Calculated properties

Task: estimate the r2SCAN meta-GGA result for Sc2GaCu3O6 [C2/m] (remark: doubtful).
Answer: directional harmonic mean hole mass ⟨1/mh*⟩⁻¹ 2.693 mₑ

Task: estimate the r2SCAN+D3(BJ) result for Ga2AsPS6Se2 [P1].
Answer: directional harmonic mean hole mass ⟨1/mh*⟩⁻¹ 0.878 mₑ

Task: estimate the DFT (PBEsol) result for Al2AsSbO8 [Cmmm].
Answer: directional harmonic mean hole mass ⟨1/mh*⟩⁻¹ 1.285 mₑ, isotropic shear modulus μ (Hill approximation) 134.1 GPa, Young's modulus (Voigt–Reuss–Hill average) 334.2 GPa, Voigt-Reuss-Hill Poisson ratio ν_VRH 0.246 and polycrystalline longitudinal sound velocity 8.570 km/s

Task: estimate the r2SCAN meta-GGA result for Cs2Na2OIBr [I4mm] (remark: doubtful).
Answer: directional harmonic mean hole mass ⟨1/mh*⟩⁻¹ 2.279 mₑ